Calculated properties

amorphous Al2O3 surface bearing 7.2 OH groups per nm², reaction OH* + HCOOH → O2CH* + H2O, 1.11 nm² surface unit cell; optB88-vdW//r²SCAN+rVV10 (remark: not checked against measurements; one patch of a glass that a learned potential made; other bonds change too; the slab has a lower form); energy of the separated products relative to the separated reactants: -0.09 eV; byproduct desorption energy, E_des: 1.13 eV
Ni5Al3 [Cmmm], aluminum vacancy (V_Al), 4-fold site of point symmetry m2m, a axis shorter than b axis; r²SCAN + dilute-defect thermodynamics (remark: this method missed its lab check on diffusion in compounds); effective defect formation energy E_f,eff from the local Arrhenius slope of concentration at 300 °C, stoichiometric compound: 1.93 eV; apparent defect formation energy at 300 °C, 0.2 at.% excess Al: 2.20 eV; apparent defect formation energy at 300 °C, 0.2 at.% excess Ni: 1.66 eV
diamond (carbon), tungsten at a substitutional site (W_C), neutral charge state, spin magnetic moment 2 μ_B; HSE06 (partly with r²SCAN force constants) + T-matrix and Boltzmann transport (remark: the same calculation in r2SCAN missed its lab check; leaves out scattering by the defect's spin or reorientation; rough, as it's largely extrapolated to long waves; from a small supercell, whose images affect the defect strongly); lattice thermal conductivity κ_L (300 K, 1e21 defects/cm³): 83.2 W/(m K)
isolated slab of 2 cation layers cleaved from bulk rutile TiO2 (P42/mnm) along the (110) plane, zero adsorbate coverage; one-shot HSE06 on r²SCAN+rVV10 orbitals and geometries (remark: not checked against measurements; these methods wrongly put other TiO2 phases below rutile); total energy referenced to the bulk rutile structure (space group P42/mnm): 220.1 meV per cation
gas-phase EI fragmentation pathway CH2ClBr + e⁻ → CHClBr + H⁺ + 2e⁻; ωB97M-V//ωB97X-D3(BJ); 0 K thermochemical threshold energy: 17.54 eV
(0001) surface of β-Si3N4 with 6.0 NH2 nm⁻² and 6.0 NH nm⁻², etch step (*N)2(*NH)Si(NH2) + HF(g) + NH3(g) → (*N)2SiF(NH2)···*NH2 + NH3(g) (HF adding across the Si-N back bond (to *NH), with NH3 as the proton's relay), surface unit cell of 1.50 nm²; r²SCAN+rVV10 (remark: not checked against measurements); ΔE_co-ads of the two molecules prior to reaction (negative means binding): -1.25 eV; net reaction energy including product desorption, relative to the separated reactants: 0.20 eV; final-state energy before desorption, relative to the separated reactants: -0.13 eV; reaction energy of the product desorption step: 0.32 eV
the gas-phase ion-pair formation e⁻ + C6H5Cl → Ph⁺ + Cl⁻ + e⁻, parent molecule: chlorobenzene; PBE0-D3(BJ)//ωB97X-D3(BJ) (remark: not checked against measurements); 0 K thermochemical threshold energy: 8.87 eV
isolated neutral Co–I atom pair, lowest-energy state found, with respect to the isolated atoms; scalar-relativistic ωB97M-V (remark: not checked against measurements); pair interaction energy at an interatomic distance of 1.3 Å: 41.37 eV; pair interaction energy at an interatomic distance of 1.4 Å: 26.13 eV; pair interaction energy at an interatomic distance of 1.5 Å: 16.16 eV; pair interaction energy at an interatomic distance of 1.6 Å: 9.431 eV; pair interaction energy at an interatomic distance of 1.8 Å: 1.991 eV; pair interaction energy at an interatomic distance of 2 Å: -1.195 eV
isolated neutral Ar–Hg atom pair, lowest state found, impact parameter b = 0, vs. E_cm; scalar-relativistic Hartree-Fock (remark: not checked against measurements); distance of closest approach r_0 at E = 1 eV: 2.607 Å; distance of closest approach r_0 at E = 3 eV: 2.198 Å; distance of closest approach r_0 at E = 10 eV: 1.788 Å; distance of closest approach r_0 at E = 30 eV: 1.456 Å; distance of closest approach r_0 at E = 100 eV: 1.126 Å; distance of closest approach r_0 at E = 300 eV: 0.866 Å
EtSH adsorbed on fluorinated bixbyite Y2O3(111), with 3.1 bridging F per nm², coverage 0.52 per nm², reacted: split into C2H5S (on Y) and H (on O), 1 S-H bond opened; r²SCAN+rVV10 (remark: not checked against measurements; other products may be lower); ΔE_ads, reactive, from the gas phase (exothermic < 0): -1.91 eV
the reaction Ti(N(CH3)2)3(NH3)(Cp)* → Ti(HN(CH3)2)(N(CH3)2)2(NH2)(Cp)* on N/Ti-terminated TiN(100); r²SCAN+rVV10//rev-vdW-DF2 (remark: this method puts whole depositions too far uphill); reaction energy at infinite separation of the adsorbed species: 0.03 eV
α-cristobalite SiO2(101) with 4.9 single silanols per nm², reaction O-H* + Mn(EtCp)2 → O-Mn(EtCp)* + EtCpH (first ligand exchange), 1.63 nm² cell; r²SCAN+rVV10 (remark: the gas's spin state is unsure); ZPE contribution to the saddle-point energy relative to the separated reactants: -0.12 eV; ZPE correction to the adsorption energy of the unreacted adsorbed state: 0.06 eV; zero-point energy correction to the reaction energy from the separated reactants to the separated products: -0.01 eV